{"compound": "PtCoBa2O6", "space_group": "I4/mmm, tetragonal", "method": "WC", "remark": "not the ground state", "N(E) within ~0.4 eV of E_F [states/eV per atom]": 0.622, "spin polarization near E_F [%]": -67.09, "largest local spin magnetic moment μ_spin [μB]": 2.750}